DFT results

DFT (LDA) run on CsIF (I4/mmm) finished: enthalpy of formation = -2.10 eV/atom
WC run on Pb4HgSe5 (R-3m) (remark: doubtful: it includes the strain energy of another functional's geometry) finished: enthalpy of formation = -0.54 eV/atom